Y4Si3 [I-43d] by DFT-LDA -> magnetic moment 0.00 μ_B/atom
CaSnSe2 [P4/mmm] by DFT (r2SCAN) -> ρ_calc 4.91 g/cc, decomposition energy (negative if stable) 25 meV per atom, cohesive energy 3.96 eV per atom, N(EF) 0.00 per eV per atom